Computed values

We ran SevenNet-0 (machine-learned potential) on the O_i (q = 0) defect in monoclinic Na2GeO3 [Cm] (36-atom host supercell, chemical potentials taken from the elemental phases) and found that its formation energy is 1.4 eV.
When trigonal Rh-Pt compound Rh2Pt [P-3m1] is calculated with HSE06 hybrid DFT, the density of states within about 0.2 eV of the Fermi level is 1.065 states/eV per atom and the mean Fermi velocity is 5.373 10⁵ m/s.
When the V_Ge (q = 0) defect in a sheet of GeS (simulation box of 32 atoms) is calculated with HISS, the calculated widest gap near the Fermi level is 2.417 eV, the net spin moment of the cell is 2 μB and the largest spin moment on one atom is 0.280 μB.
We ran r2SCAN+SOC on MnFeS2 [P-4m2] and found that its net magnetic moment is 1.8 μB/atom.
When tetragonal Ru3GeSi2(110) [P4/mmm] (8.3 Å thick) is calculated with HSE06 hybrid DFT, the calculated band gap is 0.0 eV.
We ran r2SCAN meta-GGA on I substituting for Te (site 1 of 2) in Cd7S2Se3Te2 [Cm] (1 in 6) and found that its lattice constant a is 7.591 Å, its lattice constant b is 4.381 Å, its lattice constant c is 25.32 Å, its mean distance from the doped site to its 4 nearest neighbours is 3.044 Å and its change in volume per atom is 1.345 %.
When trigonal tantalum tungsten aluminum carbide Ta5WAl2C4 [P-3m1] is calculated with OFR2, the density of states within about 0.4 eV of the Fermi level is 0.314 states/eV per atom.
We ran HSE06 hybrid DFT on hexagonal Ti-Pd-In compound TiPd2In(11-20) [P63/mmc] (8.7 Å thick) and found that its density of states within about 0.2 eV of the Fermi level is 0.495 states/eV per atom.